Simulation summary

Calculations on Ga2O2NCl5 [P-1] (element: N) with BSE on r²SCAN yield a depth of the N K edge's first peak under the conduction band by the Bethe-Salpeter equation of 5.1 eV and a linear dichroism of the N K edge of 23.86 Mb.